{"compound": "amorphous SiO2 surface with 4.1 OH nm⁻²", "system": "etch step (*O)2SiF2 + HF(g) + NH3(g) → (*O)SiF3 + *OH + NH3(g) (HF breaking the Si-O back bond, with NH3 as the proton's relay), at a site where one Si atom starts bonded to F at 1.58, F at 1.58, O at 1.59, O at 1.61 Å, 1.45 nm² cell", "method": "rev-vdW-DF2//r2SCAN+rVV10", "remark": "not checked against measurements; one patch of a glass that a learned potential made; one site of one small amorphous model; the product is barely a minimum; the reference surface relaxed to a lower form; the surface is metastable, as it has a lower form", "ΔE_rxn (separated reactants → adsorbed products, before desorption) [eV]": -1.07}